First-principles data

With LAK ΔSCF on r2SCAN geometries, we obtain for an O atom (neighbours Ga at 1.85 Å (which has 4 O), Ga at 2.04 Å (5 O), Ga at 2.19 Å (5 O), In at 2.19 Å (7 O)) in amorphous InGaZnO4 (cooled at 3 K/ps) (defect-free, quenched sample 7) (remark: not checked against measurements; a learned potential made the glass) an O 1s chemical shift in binding energy, referenced to the average of all O sites in the defect-free film of -0.22 eV.